Within r²SCAN+rVV10, the band of the Ge-O stretch of OH bonded to Ge (3 modes per cell) at the reacting site before the step O-H* + MoO2Cl2 → O-MoO2Cl* + HCl on Ge(100)-(2×1), with one OH and one H on each dimer, and every OH on the same side of the row (1.3 nm² cell) is found to have a lower end of the band's harmonic frequency range of 646 1/cm and a position of the band's highest-lying mode in the harmonic approximation of 665 1/cm.
A Ga–Ca defect pair (Ga(Al)–Ca(Al)) in sapphire (Al2O3) (charge 0, spin 1/2, about C1 symmetry, nucleus: O with 3 Al at 1.87 to 2.00 Å, with the most spin) was studied in r²SCAN on HSE06 geometries (remark: in a test radical the isotropic part was over 25% off the all-electron value), where its ¹⁷O isotropic hyperfine coupling constant equals -77.1 MHz and its anisotropic part b of the ¹⁷O hyperfine interaction (A∥ = a_iso + 2b) equals -80.9 MHz.
C on N's site in beta-Si3N4 in P63/m (2c (on the threefold axis) N site, charge +1, C relaxed off the site, no free-carrier scattering, 1e20 defects/cm³, 300 K, relaxation-time approximation) was studied in r²SCAN + T-matrix and Boltzmann transport (remark: this method missed its lab check on dopants that give free carriers; the defect's scattering is probably a little low; this method makes the pure crystal's conductivity far too high), where its cut-off frequency below which phonon modes account for 50% of the lattice heat conduction equals 4.0 THz and its phonon mean free path at 50% cumulative thermal conductivity equals 380 nm.
Within r²SCAN+rVV10, the reaction Et* → CH2=CH2* + H* (ligand's decomposition on a metal; following C2H6 → Et* + H) on clean W(110) (1.13 nm² cell) (remark: not checked against measurements) is found to have a net energy change on reaction, ΔE of -0.47 eV and a ΔEr (product at best site found) of -0.78 eV.
Interstitial Al in cubic Y2O3 in Ia-3 (in the lowest form on its migration path) was studied in HSE (remark: a rival form or path lies close; not checked against measurements), where its relaxation volume (charge state +1, electron reservoir at the VBM) equals 9.7 Å3 and its charge-state +1 relaxation volume, Fermi level pinned to the conduction band edge equals 14.4 Å3.
gaseous AlMe(SiH3) (name: methyl(silyl)aluminium) was studied in binary-encounter-Bethe (BEB) theory on G0W0 levels//ωB97X-D3(BJ) (remark: not checked against measurements), where its Maxwell-averaged electron ionisation rate coefficient ⟨σv⟩ at Te = 2 eV equals 8.8e-16 m³/s, its Maxwell-averaged electron ionisation rate coefficient ⟨σv⟩ at Te = 3 eV equals 5.1e-15 m³/s, its Maxwell-averaged electron ionisation rate coefficient ⟨σv⟩ at Te = 5 eV equals 2.6e-14 m³/s and its Maxwell-averaged electron ionisation rate coefficient ⟨σv⟩ at Te = 10 eV equals 1.1e-13 m³/s.
[SnCl2(H2O)] in aqueous solution (trigonal pyramidal, singlet) was studied in B3LYP-D4/C-PCM with 12 explicit outer waters, where its mean distance from tin to the coordinated chlorine atoms equals 2.561 Å, its average Sn–Ow bond distance equals 2.235 Å, its number of solute–outer water hydrogen bonds with the solute as donor equals 2 and its no. of H-bonds accepted from outer H₂O equals 3.
Within r²SCAN, a vacant F site in cubic CaF2 (net spin 0 μB at charge +1 and 1 μB at charge 0) is found to have a mass-weighted displacement ΔQ between charge states +1 and 0 of 3.54 amu^½ Å and a maximum atomic displacement between charge states +1 and 0 of 0.23 Å.
Within r²SCAN+rVV10, the band of the C-C stretch of CH bonded to two C and Ru (the higher in wavenumber of 2 such; 2 modes per cell) at the reacting site after the step RuCp2 → Ru(C5H5)* + C5H5* on clean Rh(111) (1.0 nm² cell) (remark: the product may have lower forms) is found to have an average bond length for the stretching mode of 1.426 Å and a Cartesian force constant of the bonded pair projected onto the bond axis of 28.0 eV/Å².
Within transition-state theory on ωB97M-V//r²SCAN+rVV10, the reaction O-H* + SnCl4 → O-SnCl3* + HCl (first ligand exchange) on hydroxylated (010) surface of β-Ga2O3 with terminal and bridging OH densities of 5.8 and 5.8 nm⁻², respectively (1.37 nm² cell) (remark: r2SCAN+rVV10 missed its lab check on barriers) is found to have a log₁₀ of the rate of crossing the barrier from the gas, per free site, in s⁻¹, at p = 1 Torr and T = 400 °C of 2.7, a base-10 logarithm of the rate constant (s⁻¹) at 100 °C, with the adsorbed state as the initial state of -5.2, a base-10 logarithm of the rate constant (s⁻¹) at 200 °C, with the adsorbed state as the initial state of -1.5, a base-10 logarithm of the rate constant (s⁻¹) at 300 °C, with the adsorbed state as the initial state of 1.0 and a base-10 logarithm of the rate constant (s⁻¹) at 400 °C, with the adsorbed state as the initial state of 2.7.
Within GGA-PBEsol, the band of the rock of CH3 bonded to Si (the 3rd highest in wavenumber of 3 such; one mode per cell) at the reacting site after the step Si-H* + SiMe3(NMe2) → Si-SiMe3* + HNMe2 on H-passivated Si0.5Ge0.5(100)-2×1 surface with one H atom per dimer atom (1.2 nm² cell) (remark: one random arrangement of the alloy; the product may have lower forms) is found to have a ν̃_harm of 646 1/cm.
A Cl atom (bonded to Zr, and to Hf of the surface; one of 2 alike) of intact adsorbed ZrCl4 on amorphous HfO2 surface with F at an areal density of 6.7 atoms/nm² (coverage 0.84 per nm²) was studied in PBEsol ΔSCF on r²SCAN+rVV10 geometries (remark: its lab check passed, but had no case like this; one small patch, and a learned potential made the glass; the surface is metastable, as it has a lower form; a bond of the surface opens), where its Cl 2p3/2 binding energy (referenced to the vacuum level of the adsorbate-free surface, calibrated to one measured line) equals 204.88 eV.
Within LAK on r²SCAN geometries, an O atom (bonded to 2 Ga and 1 Zn; 2.96 Å from the defect) at an O vacancy (charge 0; the missing O was bonded to 2 Ga and 1 Zn; nearest metals Zn at 1.4 Å, Ga at 1.7 Å, Ga at 3.0 Å, Ga at 3.1 Å and Ga at 3.4 Å) in amorphous Ga-Zn oxide (Ga:Zn = 1:1) (remark: such values missed their lab check; a learned potential made the glass) is found to have a C_Q(¹⁷O) of 5.49 MHz.
A Zn atom (neighbours O at 1.90, 1.99 and 2.00 Å; H at 1.68 Å; nearest metal Zn at 2.56 Å; 1.68 Å from the defect) at interstitial H (charge -1; as H on metal; nearest metals Zn at 1.7 Å, Zn at 1.7 Å, Zn at 2.6 Å, Ga at 2.7 Å and Zn at 2.7 Å) in a-GaZnO (Ga:Zn = 1:2) was studied in r²SCAN ΔSCF (remark: not checked against measurements; a learned potential made the glass; usually not the lowest form at this charge; without the cell's charged background, about 0.2 eV higher per unit of positive charge), where its Zn 2p core-level binding energy shift relative to the Zn average in the defect-free film equals 0.04 eV.
substitutional Be on the Ta site in amorphous Ta39Al14N47 (mean over sites) was studied in RPBE on r²SCAN geometries (remark: not checked against measurements; a learned potential made the glass; only 1 site gave a value; sites were chosen for an easy hop of the host's atom), where its binding energy of the solute–V_Ta pair at neighbouring sites (positive = bound) equals 0.06 eV and its ΔQ relative to Ta self-diffusion (ΔEm − Eb, vacancy mechanism, Eb > 0 for attraction) equals -1.59 eV.
Within r²SCAN, an O atom (bonded to 3 In and 1 Ga at 1.95 to 2.22 Å) in a-InGaO (In:Ga = 2:1) (defect-free, quenched sample 7) (remark: such values missed their lab check; a learned potential made the glass) is found to have a C_Q(¹⁷O) of -1.91 MHz and a quadrupole asymmetry parameter η of 0.78.
interfacial diffusion of Sb at the Ru(0001)/TiN(111) coincidence interface with Ti-terminated TiN (matched at 16:13 surface cells, rotated by 13.9°, TiN strained by 0.3% and 0.3%) was studied in RPBE (remark: the same calculation in r2SCAN missed its lab check; an idealized interface), where its segregation energy from the Ru lattice interior, most stable bulk site as reference (negative = stable segregation) equals -0.83 eV.
Within harmonic transition-state theory on optB88-vdW//rev-vdW-DF2, the reaction Zr(C2H5)Cl3* → Zr(C2H4)Cl3* + H* on Al-terminated D023-ZrAl3(110) (remark: the same calculation in rev-vdW-DF2 missed its lab check on barriers; the barrier may be too low, as DFT didn't follow the whole path) is found to have a log10 kf(200 °C) in s⁻¹ of 6.9, a log10 kf(300 °C) in s⁻¹ of 8.0, a log10 kf(400 °C) in s⁻¹ of 8.8 and a common logarithm of the rate constant of the back reaction in s⁻¹ per site, at 300 °C and unit coverages of 6.9.
An In atom (bonded to 5 O; to 4 O without the defect; 2.58 Å from the defect) at interstitial H (charge +1; as a hydroxyl; nearest metals In at 2.6 Å, In at 2.6 Å, In at 3.0 Å, In at 3.4 Å and In at 3.4 Å) in a-InGaO (In:Ga = 1:1) was studied in HSE06 on r²SCAN geometries (remark: such values missed their lab check, which had only other elements; a learned potential made the glass), where its C_Q(¹¹⁵In) equals -351 MHz.
Within LAK on r²SCAN geometries, Cl:CdSe in the wurtzite (P6₃mc) structure at [Cl] = 4.9×10²⁰ cm⁻³, i.e. 2.78% of the Se sites (periodic array of neutral dopants, at the undoped r2SCAN+rVV10 lattice, no spin-orbit coupling) (remark: not checked against measurements) is found to have a Fermi energy above the conduction band edge for jellium doping of the pure host to the same electron density of 1.017 eV.
Within r²SCAN+rVV10//rev-vdW-DF2, the reaction Al(C2H5)2(Cp)* → Al(C2H5)(Cp)* + C2H5* on Al-terminated NiAl(100) (remark: this method puts whole depositions too far uphill; an adsorbate's ring lies on the surface, and has nearly left its metal) is found to have an energy change of the surface reaction, each species adsorbed on its own of -0.19 eV.
Within PBE0-D3(BJ)/SMD//B3LYP-D4, the aqueous cleavage of the Si-O bond of Si(OSiH3)2F-OSiH3 (a cluster model of SiO2) by NH2OH (by its O) (3 further explicit waters, etchant at 1 mol/L, associative path) (remark: this method missed its lab check) is found to have an activation free energy at 25 °C (largest rise from the reactants or any earlier minimum) of 78.3 kJ/mol and a decadic logarithm of the Eyring–Polanyi rate per bond in s⁻¹ at 25 °C with etchant at 1 mol dm⁻³ of -0.9.
Within ωB97M-V//r²SCAN+rVV10, the etch reaction LiF(s) + 2 CH3CN(g) → LiF(CH3CN)2(g) of bulk LiF in Fm-3m (remark: only r2SCAN+rVV10 has a lab check's verdict) is found to have a ΔE_overall per atom removed of 1.47 eV.
An O atom (neighbours Ga at 1.91 Å (which has 5 O), Zn at 1.92 Å (5 O), Ga at 2.07 Å (5 O), Zn at 2.13 Å (5 O); 3.68 Å from the defect) at an O vacancy (charge 0; the missing O was bonded to 3 Ga; nearest metals Ga at 1.6 Å, Ga at 1.7 Å, Ga at 2.1 Å, Zn at 2.8 Å and Ga at 3.0 Å) in amorphous Ga-Zn oxide (Ga:Zn = 5:1) (1 eV broadening, energy scale calibrated to ZnO's measured peak) was studied in r²SCAN with half a core hole (remark: not checked against measurements; a learned potential made the glass), where its maximum cross-section σ_max of the 1st of 2 O K-edge absorption peaks equals 0.69 Mb and its X-ray absorption cross-section σ at the 2nd of 2 O K-edge peaks equals 1.30 Mb.